DFT results

DFT-r2SCAN run on Mn6FeZnN2 (P4/mmm) finished: incompressibility = 124 GPa
DFT-r2SCAN run on tetragonal CdBeSi2P4 (I-4, no. 82) finished: incompressibility = 90 GPa
r2SCAN+U run on In2VO5 (Pna21) finished: incompressibility = 185 GPa
DFT-r2SCAN run on rock-salt PbTe (Fm-3m, no. 225) finished: incompressibility = 42 GPa [experiment: bulk modulus = 40.1 GPa]
DFT-r2SCAN run on orthorhombic Sn4AuRb3 (Pmmn, no. 59) finished: incompressibility = 16 GPa
DFT-r2SCAN run on tetragonal Th3Ge2 (P4/mbm, no. 127) finished: incompressibility = 86 GPa
DFT-r2SCAN run on tetragonal InCuSiTe4 (I-4, no. 82) finished: incompressibility = 32 GPa
r2SCAN+D4 run on Er2SbCl2 (P-3m1) finished: incompressibility = 30 GPa